Compound & System & Method & Remark & E$_{seg}$ relative to a substitutional site in bulk CuAl$_{2}$ (negative if bound) [eV] \\
\hline
Sn substituting for Al at the (211) twin boundary in θ-CuAl2 & substituting for Al 0.7 Å from the boundary plane, one solute atom per 0.74 nm² & r2SCAN & not checked against measurements & 0.01 \\